DFT results

## Li9Cr2F15 (P-1, No. 2)
derived from harmonic phonons (r²SCAN+U, with PBEsol+U's Born charges) results
harmonic volumetric phonon heat capacity ρc_v at 298 K calculated with r²SCAN+U: 3.52 MJ/(m³·K)

## Li3MnOF3 (P4/nmm)
derived from harmonic phonons (r²SCAN+U, with PBEsol+U's Born charges) results
harmonic volumetric phonon heat capacity ρc_v at 298 K calculated with r²SCAN+U: 3.79 MJ/(m³·K)

## nickel trifluoride (R-3, No. 148)
derived from harmonic phonons (r²SCAN+U, with PBE+U's Born charges) results
harmonic volumetric phonon heat capacity ρc_v at 298 K calculated with r²SCAN+U: 3.05 MJ/(m³·K)